DFT results

[r2SCAN ΔSCF on r2SCAN+rVV10 geometries] silanol-terminated SiO₂ (α-cristobalite, (101) face) with 4.9 single ≡Si–OH sites per nm², C atom (in C6H15HfN2; bonded to 3 H and N; one of 2 alike) of the adsorbed product of the step O-Hf(NEtMe)3* → O-Hf(NEtMe)(NMeCHMe)* + HNEtMe (earlier: Hf(NEtMe)4 binds at O-H and loses NEtMe as HNEtMe), coverage 0.61 per nm² (remark: its lab check passed, but had no case like this; the product may have lower forms): C 1s BE (vs. E_vac of the adsorbate-free surface, one-point calibration to experiment) = 290.50 eV